First-principles data

Q: What does DFT-PBEsol give for WZnAl2 (space group I-4m2)?
A: The volume per atom is 14.4 Å³ per atom.

Task: estimate the hybrid DFT (HSE06) result for Sc6WO12 (space group R-3) (+2.4% biaxial strain in the (0001) plane).
Answer: (0001) out-of-plane strain -1.621 %

Task: estimate the r²SCAN+rVV10 result for MoSn₂S₄Se₂ (space group C2/m, No. 12) (ε_biax = -1% in the (001) plane).
Answer: net spin moment 0.22 μB per atom

Task: estimate the PET-MAD-S 1.6 (machine-learned potential) result for Mg8Pt4Pd2ZnCu (space group P2/m).
Answer: lowest Γ-point phonon frequency excluding acoustic modes (imaginary reported as negative) 43.12 cm-1

Task: estimate the DFT (r2SCAN) result for α-strontium metasilicate (space group C2/c, No. 15) ((010) in-plane biaxial strain of -1.5%, no out-of-plane cell relaxation).
Answer: average electron effective mass 0.47 m₀

Task: estimate the DFT-PBEsol result for Fe₃ZnCd₂ (space group P4/mmm, No. 123).
Answer: ΔEf 0.25 eV/atom

Q: What does hybrid DFT (HSE06) give for Mn₂Li₅Ga (space group Pbam, No. 55) (in the Mn₂Ag₅Ga lattice)?
A: The calculated VBM–CBM gap is 0.00 eV.

Q: What does MN15 give for InAl₄BAs₆ (space group Cm, No. 8) (in the InAl₄BP₆ lattice)?
A: The absorption edge at α = 10 μm⁻¹ is 4.689 eV, the R at 589 nm is 21.67 %, the RI at 589 nm is 2.742, the k (589 nm) is 0.000, the RI at 193 nm is 4.371 and the k (193 nm) is 2.058.

Q: What does optPBE-vdW give for Cu2ZnTiS2Se2 (space group Ama2)?
A: The density of states within about 0.4 eV of the Fermi energy is 0.471 states/eV per atom, the degree of spin polarisation around EF is 21.95 % and the highest spin magnetic moment among all atomic sites is 0.283 Bohr magnetons.

Task: estimate the DFT (r2SCAN) result for Cd₄ZnO₅ (space group R3m, No. 160) (pressure: 8 GPa).
Answer: absorption edge at α = 10 μm⁻¹ 1.871 eV, R at 589 nm 13.56 %, RI at 589 nm 1.996, k (589 nm) 0.509, RI at 193 nm 1.856 and k (193 nm) 0.558

Task: estimate the DFT-PBEsol result for NbPt₅Zn₂ (space group I4/mmm, No. 139) (ε_biax = -3% in the (001) plane).
Answer: calculated VBM–CBM gap 0.00 eV

Q: What does DFT-PBEsol give for MnRhPtNi (space group Pmmm, No. 47)?
A: The density of states within about 0.2 eV of the Fermi energy is 1.077 states/eV per atom, the mean Fermi velocity ⟨vF⟩ is 2.897 10⁵ m/s, the degree of spin polarisation around EF is 39.97 % and the highest spin magnetic moment among all atomic sites is 2.994 Bohr magnetons.

Task: estimate the r²SCAN-L result for Hf₃Sc₃Ru₄Ir₂ (space group P4/mmm, No. 123) (remark: doubtful: it includes the strain energy of another functional's geometry).
Answer: ΔEf -0.89 eV/atom

Task: estimate the hybrid DFT (HSE06) result for La₂InTe (space group R3̄m, No. 166).
Answer: bulk modulus B 50 GPa

Q: What does PET-OMat-S (machine-learned potential) give for IrIn4 (space group Im-3m)?
A: The GH is 29.78 GPa, the isotropic Young's modulus in the Voigt–Reuss–Hill (VRH) scheme is 77.54 GPa, the elastic stiffness coefficient c11 is 103.2 GPa, the elastic stiffness coefficient c12 is 46.29 GPa, the elastic stiffness coefficient c44 is 30.69 GPa and the isotropic Poisson ratio (VRH) is 0.302.

Q: What does evGW0@r²SCAN give for Ga₄PAsSb₂ (space group I4̄2m, No. 121)?
A: The calculated direct band gap is 1.199 eV.